Computed values

Mo(PhMe) adsorbed on Mo(110) by RPBE//rev-vdW-DF2 (remark: the same calculation in rev-vdW-DF2 missed its lab check) => reaction energy of formation from solid molybdenum, gaseous CH₄ and gaseous H₂ 8.09 eV
cyclic C(C(CH₃)₂)CHCHC(CH₃)(O)CHCH adsorbed on Ru(101̄1) by r²SCAN+rVV10//rev-vdW-DF2 (remark: the same calculation in rev-vdW-DF2 missed its lab check) => formation energy relative to CH₄(g), H₂O(g) and H₂(g) 7.08 eV